Within r2SCAN meta-GGA, the point defect Se(Sc) in wolframite-type ScTaO4 [P2/c, No. 13] (1 in 4) is found to have a net spin moment of the cell of 1 μB.
Within r2SCAN meta-GGA, Bi substituting for S (site 1 of 3) in Cu2CdSiS4 [Pmn21] (1 in 16) is found to have a net spin moment of the cell of 1 μB and a largest spin moment on one atom of 0.193 μB.
Within Hartree-Fock, the point defect N(O) (site 8 of 8) in MgZn3W4O16 [P2, No. 3] (1 in 32) is found to have a net spin moment of the cell of 1 μB and a largest spin moment on one atom of 0.764 μB.
The neutral point defect Mn(Sb) in MnSnSb2O8 [Cmmm, No. 65] (24-atom cell) was studied in HISS (remark: not the ground state), where its net spin moment of the cell equals 12 μB and its largest spin moment on one atom equals 4.152 μB.
Within r2SCAN meta-GGA, Ta substituting for Y (15-fold site) in Y2Co12P7 [P-6] (1 in 4) (remark: doubtful: the cells may differ in a second way, such as a distortion that only some of them made, so their differences needn't come from the stated change) is found to have a net spin moment of the cell of 16.05 μB.
The point defect C(N) (site 5 of 7) in Al3B4N7 [R3m, No. 160] (4.76% C) was studied in PBEsol+D3(BJ), where its net spin moment of the cell equals 0.921 μB and its largest spin moment on one atom equals 0.274 μB.
Zn substituting for Ge in orthorhombic MgGeN2 [Pna21] (1 in 8) was studied in TASK, where its net spin moment of the cell equals 1.996 μB and its largest spin moment on one atom equals 0.387 μB.
The neutral point defect Cs(i) in CsPdO6I [P312, No. 149] (27-atom cell) was studied in rev-vdW-DF2, where its net spin moment of the cell equals 0.998 μB and its largest spin moment on one atom equals 0.226 μB.
Within r2SCAN+rVV10, the neutral point defect V(Mn) in ilmenite-type NaMnCl3 (30-atom cell) is found to have a net spin moment of the cell of 23 μB and a largest spin moment on one atom of 4.572 μB.
The point defect Ni(Si) in Cu2ZnSiSe4 [Pmn2_1, No. 31] (1 in 4) was studied in BEEF-vdW, where its net spin moment of the cell equals 2.005 μB and its largest spin moment on one atom equals 0.994 μB.
Within PBEsol+U, the point defect Br(Cl) in Tl2TiFCl4 [P4/mmm, No. 123] (1 in 16) is found to have a net spin moment of the cell of 4 μB and a largest spin moment on one atom of 0.919 μB.
A neutral Ga vacancy (site 3 of 3) in Ga3Al2N4P [Cm] (30-atom cell) was studied in r2SCAN meta-GGA, where its net spin moment of the cell equals 1 μB.
Within DFT (PBEsol), the point defect O(F) in RhF3 [Fd-3m, No. 227] (1 in 24) is found to have a net spin moment of the cell of 1 μB and a largest spin moment on one atom of 0.352 μB.
Within DFT (PBEsol), the point defect Ba(K) in CsKO2 [C2/c, No. 15] (1 in 8) (remark: doubtful) is found to have a net spin moment of the cell of 0.103 μB and a largest spin moment on one atom of 0.002 μB.
The point defect Ge(In) in Mg2InPN4 [Pmn2_1, No. 31] (1 in 8) was studied in r2SCAN meta-GGA, where its net spin moment of the cell equals 1 μB and its largest spin moment on one atom equals 0.117 μB.
Within r2SCAN meta-GGA, the neutral point defect V(Sn) (site 2 of 2) in MgZnSn3O8 [Cm, No. 8] (26-atom cell) is found to have a net spin moment of the cell of 4 μB and a largest spin moment on one atom of 0.821 μB.
Within DFT (PBEsol), the neutral point defect V(Ti) (site 3 of 5) in Ti5Pt4NiGe5 [Cm, No. 8] (45-atom cell) (remark: doubtful) is found to have a net spin moment of the cell of 0.339 μB and a largest spin moment on one atom of 0.038 μB.
The point defect In(Cd) (site 3 of 3) in MgCd5Te6 [P2, No. 3] (1 in 10) was studied in DD-RSH-CAM (remark: doubtful), where its net spin moment of the cell equals 1 μB.
The neutral point defect Cu(i) in KCuS [P6_3/mmc, No. 194] (24-atom cell) was studied in DFT-LDA (remark: doubtful), where its net spin moment of the cell equals 0.073 μB and its largest spin moment on one atom equals 0.012 μB.
Within HSE06+D3(BJ), the point defect Cl(Se) (site 3 of 7) in In2Ga6Se7S [P3m1, No. 156] (1 in 21) (remark: doubtful) is found to have a net spin moment of the cell of 1 μB.
Within DFT (PBEsol), the neutral point defect Li(i) in RbLiTeCl6 [P312, No. 149] (27-atom cell) is found to have a net spin moment of the cell of 1 μB and a largest spin moment on one atom of 0.124 μB.
The point defect Cr(Re) (next to 3 Re, 1 S, 3 Se and 2 Te) in Re2SSe2Te [P-1, No. 2] (1 in 12) was studied in LC-ωPBE, where its net spin moment of the cell equals 1 μB and its largest spin moment on one atom equals 2.661 μB.
Sc substituting for Zr in Ba2ZrTiO6 [Fm-3m] (1 in 4) was studied in N12 (remark: doubtful), where its net spin moment of the cell equals 0.325 μB and its largest spin moment on one atom equals 0.029 μB.
Within r2SCAN meta-GGA, Si substituting for P in Sr2CuP2O8 [C2/m] (1 in 4) (remark: not the ground state) is found to have a net spin moment of the cell of 1 μB and a largest spin moment on one atom of 0.392 μB.
The point defect As(S) (site 1 of 4) in HgZn5S4Se2 [P3m1, No. 156] (1 in 16) was studied in r2SCAN+rVV10 (remark: doubtful: the moment doesn't fit the electron count, so bands are partly filled on this k-mesh), where its net spin moment of the cell equals 0.522 μB and its largest spin moment on one atom equals 0.119 μB.
The point defect Ti(V) in MgVO2 [I4_1/amd, No. 141] (1 in 8) was studied in DFT (PBEsol) (remark: doubtful: the moment doesn't fit the electron count, so bands are partly filled on this k-mesh), where its net spin moment of the cell equals 0.750 μB and its largest spin moment on one atom equals 2.011 μB.
A neutral Rb vacancy in Rb2NaMnH6 [P-3m1] (60-atom cell) was studied in r2SCAN+rVV10, where its net spin moment of the cell equals 13 μB.
Within DFT (PBEsol), the point defect Nb(Si) in pyrite-type SiN2 (1 in 16) is found to have a net spin moment of the cell of 1 μB and a largest spin moment on one atom of 0.491 μB.
Within HSE06 hybrid DFT, the point defect In(Cd) in CdSnZn2Te4 [I-4, No. 82] (1 in 4) (remark: doubtful) is found to have a net spin moment of the cell of 0.500 μB and a largest spin moment on one atom of 0.131 μB.
Within r2SCAN meta-GGA, the point defect Zn(Li) in orthorhombic LiVPO5 (1 in 4) is found to have a net spin moment of the cell of 5 μB and a largest spin moment on one atom of 1.304 μB.
Within r2SCAN meta-GGA, Ni7Ge [P-6m2, No. 187] is found to have a net spin moment of the cell of 7.561 μB and a largest spin moment on one atom of 0.779 μB.
The neutral point defect V(Y) in YScInN3 [P2/m, No. 10] (24-atom cell) was studied in r2SCAN meta-GGA, where its net spin moment of the cell equals 3 μB and its largest spin moment on one atom equals 0.538 μB.